We ran DFT (PBEsol) on the (112̄0) face of rhombohedral InAlPAs (space group R3m, rhombohedral) (4.1 Å thick layer) and found that its surface energy is 0.61 J/m^2.